DFT results

Crystal & Space group & Case & Method & Remark & Result & experiment \\
\hline
PbTiO$_{2}$Te & P4mm & - & mBJ & - & directionally averaged hole effective mass (harmonic mean) 0.526 m_0 & - \\
MoVS$_{4}$ & P-6m2 & - & PET-OMat-S (machine-learned potential) & doubtful: it includes the strain energy of another functional's geometry & formation enthalpy -0.87 eV per atom & - \\
Pt$_{4}$Ni$_{4}$GeSi$_{7}$ & Pm & -2.4% biaxial strain in the (001) plane & SevenNet-0 (machine-learned potential) & - & average volume per atom 13.8 Å3/atom & - \\
Rb$_{2}$SnGeBr$_{6}$ & P4/mmm & - & PET-OMAD-S+D3(BJ) (machine-learned potential) & - & average volume per atom 33.6 Å3/atom & - \\
AgGaS$_{2}$ & P-4m2 & - & GGA-PBEsol & - & formation enthalpy -0.49 eV per atom & AgGaS2 (I-42d): formation enthalpy -302.8 kJ/mol (298 K, EMF) \\
HfPtS4 & P2/m & +0.8% biaxial strain in the (001) plane & GW (G₀W₀@LDA) & - & theoretical E$_{g}$ (direct) 1.484 eV & - \\
LaLuO$_{3}$ & P3m1 & -1.6% biaxial strain in the (0001) plane & MACE-MPA-0 (machine-learned potential) & - & strain energy 6.012 meV atom⁻¹; mean biaxial stress (tension positive) -4.218 GPa & - \\
GaSb$_{3}$Se$_{3}$Te$_{3}$ & Cm & - & PBE+D3(BJ) & - & mean bond length between the Ga site and its 6 nearest neighbours 2.875 Å & - \\